rev-vdW-DF2 gives Al(C2H5)2* + ZrF4* → Al(C2H5)2F* + ZrF3* on the Al-terminated D023 ZrAl3(110) surface (remark: a reactant or product has no intact minimum) a transition-state Zr–F bond length for the bond being broken of 3.14 Å, a r(Al···F) of the newly forming bond in the transition structure of 1.94 Å, a transition-state imaginary-mode wavenumber with immobile slab atoms, sign dropped of 16 cm⁻¹ and a q_Bader(ads) at the TS of -1.38 e.